Formula & Symmetry & System & Functional & Result \\
\hline
La2Co5B4 & Fmmm & Ru substituting for Co (site 1 of 3), 1 in 15 & HSE06 & density of states within about 0.4 eV of the Fermi level 0.188 states/eV per atom \\
tetragonal FeIr2Pt & I-4m2 & - & PET-OMat-S (machine-learned potential) & shear modulus (Hill average) 156.7 GPa; Young's modulus (Hill average) 362.9 GPa; elastic constant C11 311.7 GPa; elastic constant C12 115.6 GPa; elastic constant C13 95.70 GPa; elastic constant C33 354.2 GPa \\
LaRhP & I41md & Sr substituting for La, 1 in 10 & r2SCAN & density of states within about 0.4 eV of the Fermi level 0.547 states/eV per atom \\
orthorhombic HfZr3N2 & Cmmm & Mo at the Hf position, on 1 of 4 sublattice sites & GAM & density of states within about 0.4 eV of the Fermi level 0.461 states/eV per atom \\